Simulation summary

transition-state theory on optB88-vdW//r2SCAN+rVV10 run on bare Cu(111), reaction SiH(NMe2)3 → Si(NMe2)3* + H* (SiH(NMe2)3 = tris(dimethylamino)silane) at a full inhibitor layer of butanethiol (bound by BuSH → C4H9S* + ½ H2; 6.1 per nm²), 1.48 nm² cell, gas at 10 Pa (remark: not checked against measurements; a structure isn't fully relaxed; a surface atom is drawn up, over an unknown barrier; from a constrained structure, not a true saddle; its electronic state is in doubt; the final products' energy is unknown; with estimated vibrations) finished: base-10 logarithm of the per-site net rate in s⁻¹ at 150 °C, assuming no competing reactions = -38.7, base-10 logarithm of the per-site net rate in s⁻¹ at 250 °C, assuming no competing reactions = -31.8, base-10 logarithm of the per-site net rate in s⁻¹ at 350 °C, assuming no competing reactions = -27.0
ωB97M-V//r2SCAN+rVV10 run on amorphous HfO2 with 6.7 OH per nm², (cyclopentadienyl)trimethoxohafnium adsorbed on a full inhibitor layer of acetic acid (bound by AcOH + OH* → C2H3O2* + H2O; 6.7 per nm²), 1.19 nm² cell (remark: not checked against measurements; one patch of a glass that a learned potential made) finished: E_ads of the molecule (negative = bound) = -0.98 eV
transition-state theory on rev-vdW-DF2//r2SCAN+rVV10 run on a-SiO2 with an OH site density of 4.1 sites/nm², reaction O-H* + CoCp(CO)2 → O-Co(CO)2* + CpH (CoCp(CO)2 = dicarbonyl(cyclopentadienyl)cobalt) at a full inhibitor layer of (dimethylamino)trimethylsilane (bound by SiMe3(NMe2) + H* → SiC3H9* + C2H7N; 2.8 per nm²), less one molecule per cell,, 1.45 nm² slab cell, gas phase at 10 Pa (remark: not checked against measurements; one patch of a glass that a learned potential made; the slab has a lower form; with estimated vibrations) finished: base-10 logarithm of the per-site net rate in s⁻¹ at 150 °C, assuming no competing reactions = -19.7, base-10 logarithm of the per-site net rate in s⁻¹ at 250 °C, assuming no competing reactions = -16.0, base-10 logarithm of the per-site net rate in s⁻¹ at 350 °C, assuming no competing reactions = -13.5
transition-state theory on r2SCAN+rVV10 run on bare W(110), reaction C9H13O3Si* + H2 → SiPh(OMe)3 + H* at a full inhibitor layer of trimethoxy(phenyl)silane (bound by SiPh(OMe)3 → SiC9H13O3* + ½ H2; 1.3 per nm²), 1.48 nm² cell, gas at 10 Pa (remark: this method missed its lab check on layers' densities and losses; some of the layer's molecules broke further as it was packed) finished: lg(k_des/s⁻¹) for gaseous product desorption, T = 250 °C = -17.0, log10 of the reaction probability per impingement at T = 250 °C = -20.1
optB88-vdW//r2SCAN+rVV10 run on clean TiN (100) facet, dicarbonyl(cyclopentadienyl)(ethyl)ruthenium adsorbed on a full inhibitor layer of butanethiol (bound by BuSH → C4H9S* + ½ H2; 5.6 per nm²), 1.78 nm² of surface per supercell (remark: not checked against measurements; its electronic state is in doubt; the reference layer relaxed to a lower form) finished: E_ads of the molecule (negative = bound) = -0.51 eV
transition-state theory on r2SCAN+rVV10 run on clean (0001) facet of Ru, reaction NiCp2 → C10H9Ni* + H* (by C-H scission; NiCp2 = bis(cyclopentadienyl)nickel) at a full inhibitor layer of (dimethylamino)trimethylsilane (bound by SiMe3(NMe2) → SiC5H14N* + ½ H2; 1.9 per nm²), 1.57 nm² slab cell, gas phase at 10 Pa (remark: not checked against measurements; from a constrained structure, not a true saddle; the inhibitors move aside, over an unknown barrier; the top may be a constrained point on the way into the layer; with estimated vibrations) finished: Arrhenius Ea of the reaction from the adsorbed state at 250 °C = 0.77 eV, lg(A/s⁻¹) for the forward reaction of the adsorbed reactant, T = 250 °C = 12.1, log10 of the forward rate constant from the adsorbed state (s⁻¹) at 250 °C = 4.7, log10 of the rate constant of the reverse reaction in s⁻¹ at 250 °C = 0.8, log10 of the reaction probability per impingement at T = 250 °C = -8.1